Simulation summary

[r²SCAN+rVV10] hexagonal PbTaSe2 (P-6m2, no. 187): transport spin polarization (negative if minority spins dominate) = 0.0 %, rms Fermi velocity = 6.22 10⁵ m/s, smallest unscreened plasma frequency for any polarisation direction = 2.50 eV, product of bulk resistivity and electron mean free path = 19.8 10⁻¹⁶ Ω m², product of bulk resistivity and mean free path along the most favourable axis = 15.0 10⁻¹⁶ Ω m², ρλ along the worst axis = 54.0 10⁻¹⁶ Ω m²
[DFT (r2SCAN)] monoclinic Ti3Ni5P4 (Pm, no. 6): transport spin polarization (negative if minority spins dominate) = 0.0 %, smallest unscreened plasma frequency for any polarisation direction = 1.44 eV, maximum directional plasma frequency ωp,max = 1.74 eV, product of bulk resistivity and electron mean free path = 34.4 10⁻¹⁶ Ω m², product of bulk resistivity and mean free path along the most favourable axis = 29.0 10⁻¹⁶ Ω m², ρλ along the worst axis = 40.5 10⁻¹⁶ Ω m²
[DFT (r2SCAN)] Hf2CS MAX phase: transport spin polarization (negative if minority spins dominate) = 0.0 %
[r²SCAN+rVV10] hexagonal La3NbSb5 (P63/mcm, no. 193): transport spin polarization (negative if minority spins dominate) = 0.0 %, rms Fermi velocity = 4.28 10⁵ m/s, smallest unscreened plasma frequency for any polarisation direction = 2.01 eV, product of bulk resistivity and electron mean free path = 33.9 10⁻¹⁶ Ω m², product of bulk resistivity and mean free path along the most favourable axis = 19.9 10⁻¹⁶ Ω m², ρλ along the worst axis = 52.3 10⁻¹⁶ Ω m²